Computed values

HSE06 hybrid DFT predicts that Ga4CaO7 in C2/c, no. 15 has a calculated band gap of 4.44 eV.
PET-OMat-S (machine-learned potential) gives Ga6Co5 in Immm, no. 71 (+2% strain along the [100] axis, no transverse cell relaxation) an energy relative to the unstrained cell of 3.971 meV/atom and a uniaxial stress, positive in tension of 4.839 GPa.
DFT (PBEsol) predicts that Y4BiSb3 in Cmmm has a volume of 29.0 Å³ per atom.
PET-OMat-S (machine-learned potential) gives In2MgSiN4 in I-42m, no. 121 a formation energy of -0.54 eV per atom.
HSE06 hybrid DFT gives ordered Cd0.5Zn0.5PbO2 in Imm2, no. 44 (under an applied pressure of 7.5 GPa) an electron effective mass of 0.61 electron masses.
r2SCAN meta-GGA gives Pd5AuAgIn5 in Cm a density of states within about 0.4 eV of the Fermi level of 0.342 states/eV per atom.
SG4 predicts that C4H9N5 in C2/c (-1.5% biaxial strain in the (001) plane) has an electron effective mass of 4.46 electron masses.
AM05 predicts that Pt2Co in Immm, no. 71 (parallel spins) has a density of states within about 0.4 eV of the Fermi level of 1.126 states/eV per atom, a spin polarisation near the Fermi level of -36.53 % and a largest spin moment on one atom of 2.011 μB.